Zn₂SnGeN₄ (space group Pmn2₁, No. 31) by GW (G₀W₀@r²SCAN) => calculated direct gap E_g^dir 2.14 eV, calculated band gap with SOC 2.14 eV, calculated minimum vertical band gap in the presence of SOC 2.14 eV
Ti₄MnIr (space group P4/mmm, No. 123), 193Ir Mössbauer spectrum by r²SCAN => quadrupole splitting (QS) at the Ir site -1.93 mm/s, V_zz at the Ir nucleus -12.5 ×10²¹ V/m², η_Q(Ir) 0.00
La₆RhIrIn₂ (space group R3̄, No. 148) by r²SCAN => η_Q(La) 0.59
BaZnTiSe₄ (space group P4/nbm, No. 125) by r²SCAN+SOC => intrinsic Seebeck coefficient along the c axis at 900 K -13 uV/K
MoS₂ (space group P6₃/mmc, No. 194), free holes by r²SCAN+SOC => thermopower at 900 K for a doping level of 1e+21 cm⁻³ 108 uV/K
monoclinic HfSe₃ (001) deposited on rhombohedral GeSb₂Te₄ (0001) by r²SCAN+rVV10 with HSE06 band edges (remark: this method missed its lab check) => ΔE_c (film relative to the substrate) -0.05 eV
melilite-type Ba₂ZnGe₂O₇, aluminum dopant on a germanium site (AlGe), Δμ at the growth limit of lowest defect ΔH_f by r²SCAN with HSE06 band edges => E_form at the VBM (q = 0) 1.65 eV, E_form at the VBM (q = -1) 3.29 eV
Cs2Al2As2O7 (space group Imm2) by r²SCAN => electron polaron effective mass 3.8 m₀
Fe₄CoGe₂ (space group R3̄m, No. 166) by r²SCAN+SOC => magnetocrystalline anisotropy energy per unit volume -0.18 MJ/m³, MAE -0.019 meV per magnetic atom
NbPd₄Au (space group C2/m, No. 12), 197Au Mössbauer spectrum by r²SCAN => quadrupole splitting (QS) at the Au site 1.77 mm/s, V_zz at the Au nucleus 16.2 ×10²¹ V/m², η_Q(Au) 0.44
Y₈Pd₂Pt (space group C2/m, No. 12) by r²SCAN => V_zz at the Pt nucleus -6.12 ×10²¹ V/m², η_Q(Pt) 0.97
schreibersite (Fe₃P) by r²SCAN+SOC => magnetocrystalline anisotropy energy per unit volume 0.16 MJ/m³, MAE 0.015 meV per magnetic atom, anisotropy field 0.22 T, theoretical maximum energy product 279 kJ/m³ [experiment: magnetic anisotropy constant -0.55 MJ/m³ (tetragonal, 293 K)]
Ca₆MnO₈ (space group Fm3̄m, No. 225) by r²SCAN+SOC => orbital moment of Mn for c-axis magnetisation -0.014 μB, Mn orbital moment for magnetization along the a axis -0.014 μB
C₁₇H₁₇O₅P (space group P2₁, No. 4), chlorine dopant on an oxygen site (ClO), Wyckoff position 2a at (0.13, 0.66, 0.6), chemical potentials set by the host's decomposition phases by r²SCAN+rVV10 with HSE06 band edges (remark: further charges may be stable) => defect formation enthalpy with the Fermi energy at midgap 0.24 eV
BaAg₂AuIn (space group Imm2, No. 44) by r²SCAN => V_zz at the Au nucleus -16.8 ×10²¹ V/m², η_Q(Au) 0.72
WFePt₂ (space group Pmmm, No. 47) by r²SCAN => V_zz at the W nucleus -5.94 ×10²¹ V/m², η_Q(W) 0.09, V_zz at the Pt nucleus -1.72 ×10²¹ V/m², η_Q(Pt) 0.78